At the r2SCAN level, SrLi2Y3S6 (strontium lithium yttrium sulfide) (C2/m, no. 12) shows a ΔH_f of -2.21 eV atom⁻¹. According to HSE06, TiHf4Se5Te5 (P3m1, no. 156) (+0.75% uniaxial strain along [1-100]) has a theoretical energy band gap of 0.00 eV.